Simulation summary

[DFT (r2SCAN)] Ba2AlGeP [P21/m], on the lattice of Ba2AlSnP: shear modulus (Hill average) = 12.12 GPa, Young's modulus (Hill average) = 30.71 GPa, Poisson's ratio (Hill average) = 0.266, longitudinal speed of sound in a polycrystal = 3.164 km/s, transverse speed of sound in a polycrystal = 1.786 km/s
[SevenNet-l3i5 (machine-learned potential)] AlCaCuSe3 [Cm]: shear modulus (Hill average) = 8.98 GPa, Young's modulus (Hill average) = 25.41 GPa, Poisson's ratio (Hill average) = 0.415, longitudinal speed of sound in a polycrystal = 3.962 km/s, transverse speed of sound in a polycrystal = 1.511 km/s, elastic Debye temperature = 172.6 K
[DFT (PBEsol)] Y2Mg2O5 [P63/mmc], using the Mg2Sc2O5 cell parameters: shear modulus (Hill average) = 37.96 GPa, Young's modulus (Hill average) = 107.6 GPa, elastic constant C11 = 323.3 GPa, elastic constant C12 = 281.5 GPa, elastic constant C13 = 124.5 GPa
[MACE-MPA-0 (machine-learned potential)] Ag7AuCd2Sb [Cm]: shear modulus (Hill average) = 19.39 GPa, Young's modulus (Hill average) = 53.47 GPa, Poisson's ratio (Hill average) = 0.379, longitudinal speed of sound in a polycrystal = 3.122 km/s, transverse speed of sound in a polycrystal = 1.378 km/s, elastic Debye temperature = 172.9 K
[DFT (PBEsol)] MoLu2O6 [I-42m]: shear modulus (Hill average) = 45.75 GPa, Young's modulus (Hill average) = 123.9 GPa, elastic constant C11 = 177.2 GPa, elastic constant C12 = 124.9 GPa, elastic constant C13 = 111.0 GPa
[EAM (force field)] Al5Pd3 [Pmmm] (remark: doubtful: it relaxed to a cell whose proportions differ from the given one's by over 8%): shear modulus (Hill average) = 37.47 GPa, Young's modulus (Hill average) = 101.2 GPa, Poisson's ratio (Hill average) = 0.350, longitudinal speed of sound in a polycrystal = 5.227 km/s, transverse speed of sound in a polycrystal = 2.511 km/s, elastic Debye temperature = 334.5 K
[SevenNet-0 (machine-learned potential)] Mn2PbSeTe2 [P3m1] (remark: not the ground state): shear modulus (Hill average) = 6.98 GPa, Young's modulus (Hill average) = 19.70 GPa, elastic constant C11 = 49.77 GPa, elastic constant C12 = 28.85 GPa, elastic constant C13 = 27.92 GPa, elastic constant C33 = 62.24 GPa
[PET-OMat-S (machine-learned potential)] PtScNS [P4/mmm]: shear modulus (Hill average) = 50.11 GPa, Young's modulus (Hill average) = 135.7 GPa, elastic constant C11 = 327.4 GPa, elastic constant C12 = 154.4 GPa, elastic constant C13 = 52.15 GPa, elastic constant C33 = 259.8 GPa
[MACE-MPA-0 (machine-learned potential)] Zn8SeTe7 [Fmm2]: shear modulus (Hill average) = 20.81 GPa, Young's modulus (Hill average) = 54.29 GPa, Poisson's ratio (Hill average) = 0.305, longitudinal speed of sound in a polycrystal = 3.722 km/s, transverse speed of sound in a polycrystal = 1.973 km/s, elastic Debye temperature = 213.6 K
[PET-OMat-S (machine-learned potential)] Al4Co5Si [P4/mmm]: shear modulus (Hill average) = 87.15 GPa, Young's modulus (Hill average) = 225.4 GPa, elastic constant C11 = 254.6 GPa, elastic constant C12 = 146.9 GPa, elastic constant C13 = 150.6 GPa, elastic constant C33 = 229.6 GPa
[MACE-MPA-0 (machine-learned potential)] Al4AuNi2 [R-3m]: shear modulus (Hill average) = 34.66 GPa, Young's modulus (Hill average) = 93.38 GPa, elastic constant C11 = 127.9 GPa, elastic constant C12 = 81.08 GPa, elastic constant C13 = 77.10 GPa, elastic constant C33 = 205.4 GPa
[MACE-MPA-0 (machine-learned potential)] Cu3InO6 [Cmmm]: shear modulus (Hill average) = 27.55 GPa, Young's modulus (Hill average) = 77.66 GPa, Poisson's ratio (Hill average) = 0.410, longitudinal speed of sound in a polycrystal = 5.416 km/s, transverse speed of sound in a polycrystal = 2.119 km/s, elastic Debye temperature = 322.9 K
[MACE-MPA-0 (machine-learned potential)] BiNbO4 (bismuth niobate) [P2/c]: shear modulus (Hill average) = 48.06 GPa, Young's modulus (Hill average) = 126.6 GPa, Poisson's ratio (Hill average) = 0.317, longitudinal speed of sound in a polycrystal = 4.915 km/s, transverse speed of sound in a polycrystal = 2.543 km/s, elastic Debye temperature = 354.9 K
[PET-MAD-S 1.6+D3(BJ) (machine-learned potential)] Cd5ZnS4Te2 [P3m1]: shear modulus (Hill average) = 15.01 GPa, Young's modulus (Hill average) = 41.22 GPa, elastic constant C11 = 73.23 GPa, elastic constant C12 = 44.31 GPa, elastic constant C13 = 40.56 GPa, elastic constant C33 = 91.74 GPa
[DFT (PBEsol)] Zr2La2S7 [Fd-3m]: shear modulus (Hill average) = 31.79 GPa, Young's modulus (Hill average) = 84.27 GPa, elastic constant C11 = 127.8 GPa, elastic constant C12 = 56.68 GPa, elastic constant C44 = 29.50 GPa
[MACE-MPA-0 (machine-learned potential)] Ga2ZnIr2Co2Mn [P4mm]: shear modulus (Hill average) = 88.70 GPa, Young's modulus (Hill average) = 231.0 GPa, elastic constant C11 = 339.2 GPa, elastic constant C12 = 92.34 GPa, elastic constant C13 = 156.7 GPa, elastic constant C33 = 260.9 GPa
[MACE-MPA-0 (machine-learned potential)] Y4AsSb3 [Cmmm]: shear modulus (Hill average) = 38.47 GPa, Young's modulus (Hill average) = 95.46 GPa, Poisson's ratio (Hill average) = 0.241, longitudinal speed of sound in a polycrystal = 4.428 km/s, transverse speed of sound in a polycrystal = 2.588 km/s, elastic Debye temperature = 278.9 K
[PET-OMat-S (machine-learned potential)] AgCuHgGeSe4 [Ama2]: shear modulus (Hill average) = 12.53 GPa, Young's modulus (Hill average) = 34.54 GPa, highest zone-centre vibration of the computed cell = 213.9 cm⁻¹, energy relative to the I-4 order = 59.72 meV/atom, Poisson's ratio (Hill average) = 0.379, longitudinal speed of sound in a polycrystal = 3.251 km/s
[MACE-MPA-0 (machine-learned potential)] Cu2GeSe3 (copper germanium selenide) [Cm]: shear modulus (Hill average) = 16.27 GPa, Young's modulus (Hill average) = 44.22 GPa, Poisson's ratio (Hill average) = 0.359, longitudinal speed of sound in a polycrystal = 3.702 km/s, transverse speed of sound in a polycrystal = 1.736 km/s, elastic Debye temperature = 206.4 K [observed: Cu2GeSe3 (Imm2): transverse speed of sound 2.41 km/s (298 K, ultrasonic), Debye temperature 168 K; Cu2GeSe3 (high-temperature cubic, F-43m): longitudinal speed of sound 4.02 km/s (polycrystal, ultrasonic)]
[MACE-MPA-0 (machine-learned potential)] AlAuO2 [Pna21]: shear modulus (Hill average) = 32.72 GPa, Young's modulus (Hill average) = 88.81 GPa, Poisson's ratio (Hill average) = 0.357, longitudinal speed of sound in a polycrystal = 4.463 km/s, transverse speed of sound in a polycrystal = 2.105 km/s, elastic Debye temperature = 290.0 K
[r2SCAN+D3(BJ)] hexachlorobenzene (C6Cl6): shear modulus (Hill average) = 5.55 GPa, Young's modulus (Hill average) = 14.27 GPa, Poisson's ratio (Hill average) = 0.287
[MACE-MPA-0 (machine-learned potential)] CuAg2PS4 [Aem2]: shear modulus (Hill average) = 16.86 GPa, Young's modulus (Hill average) = 45.95 GPa, highest zone-centre vibration of the computed cell = 465.0 cm⁻¹, energy relative to the I-4 order = -0.344 meV/atom, Poisson's ratio (Hill average) = 0.363, longitudinal speed of sound in a polycrystal = 4.197 km/s
[PET-MAD-S 1.6 (machine-learned potential)] Al4In2PSb5 [P3m1]: shear modulus (Hill average) = 25.17 GPa, Young's modulus (Hill average) = 64.96 GPa, elastic constant C11 = 85.76 GPa, elastic constant C12 = 36.70 GPa, elastic constant C13 = 28.30 GPa, elastic constant C33 = 106.9 GPa
[EAM (force field)] Cu2AgNi3 [P3m1]: shear modulus (Hill average) = 39.83 GPa, Young's modulus (Hill average) = 107.8 GPa, elastic constant C11 = 185.0 GPa, elastic constant C12 = 92.60 GPa, elastic constant C13 = 80.10 GPa, elastic constant C33 = 234.8 GPa